Formula	Symmetry	Functional	Shear modulus μ [GPa]	Young's modulus E [GPa]	Poisson ratio	Calculated density [g/cc]	Inverse volume compressibility [GPa]	Universal anisotropic index	observed
BPN3H9	P21/c	r²SCAN+rVV10	6.1	15.6	0.27	1.26	11.2	2.0	density 1.13 g/cm³ (single crystal, X-ray density, X-ray diffraction)
Au7Rh	Fm-3m, #225	r²SCAN	17.1	49.5	0.45	18.1	163	1.7	-
Fe3Pd5	P4/mmm, #123	r²SCAN	65.3	175	0.34	10.3	178	0.83	-
Al2Co3O12Si3 garnet	-	r²SCAN+U	94.9	244	0.28	4.48	187	0.00	-
Ga2La3Pd4	C2/m, #12	r²SCAN	13.7	38.8	0.42	8.15	78.5	0.92	-
Al7Au3Er	R-3c, #167	r²SCAN	69.0	173	0.25	8.07	114	0.22	-
O6Sr2TaV	I4/m, #87	r²SCAN+U	95.9	243	0.27	6.71	173	0.20	-
BaCuF5	Immm, #71	r²SCAN	21.9	57.8	0.32	5.12	51.8	2.0	-
Fe3Ge2O8	P21/c, #14	r²SCAN+U	68.7	177	0.29	5.03	141	0.13	-
CaNSnSr2	P4/mmm, #123	r²SCAN+rVV10	35.2	85.8	0.22	4.35	50.4	0.20	-
Mg6RhSn2	P-62m, #189	r²SCAN	24.4	63.7	0.31	4.29	54.1	0.55	-
Ag3As2O8Sc	C2/m, #12	r²SCAN	18.5	52.3	0.41	5.74	98.2	6.6	-
C6H16BrN	P21	r²SCAN+rVV10	5.0	13.2	0.30	1.44	11.2	0.41	-
Ir3Sc2Y	P4/mmm, #123	r²SCAN	63.3	168	0.33	11.8	163	0.49	-
KFe(SO4)2·H2O	P21/m, #11	r²SCAN+U	19.8	49.6	0.25	2.80	26.5	2.8	density 2.84 g/cm³ (krausite, specific gravity)
PoTi	P63/mmc, #194	r²SCAN	28.2	71.6	0.27	8.14	48.9	2.1	-
SrRhBN	P4/nmm	r²SCAN	60.9	158	0.30	6.28	129	0.99	-
NpCu4Al8	I4/mmm	r²SCAN	78.3	191	0.22	6.01	115	0.01	-
Cd3Na2O14P4	P-1, #2	r²SCAN	32.6	85.8	0.31	4.30	73.9	0.90	-
Ag5Au2Pd	Cm, #8	r²SCAN	34.0	93.4	0.37	12.7	123	0.36	-
ordered LaMg0.5Zn1.5Au2	P-4m2, #115	r²SCAN	16.2	45.8	0.41	10.1	84.4	1.2	-
FMn6O11	Amm2, #38	r²SCAN+U	106	274	0.29	5.08	221	1.9	-
Ca2NH	Fd-3m	r²SCAN	43.8	105	0.20	2.48	59.0	0.17	-
BaWO4	I41/amd	r²SCAN	13.7	38.1	0.39	5.53	56.2	21	BaWO4 (I41/a): bulk modulus 57 GPa; BaWO4 (tetragonal, I41/a): density 6.4 g/cm³